compound	symmetry	functional	result
CaPt2Al3	C2/m	DFT (r2SCAN)	energy of formation -1.00 eV per atom
Pa3Sb4	I-43d	r2SCAN+rVV10	field gradient Vzz (Sb) -3.62 ×10²¹ V/m²; field gradient's asymmetry (Sb) 0.00; quadrupole coupling size (Sb) 47.5 MHz; highest NQR line (Sb) 14.3 MHz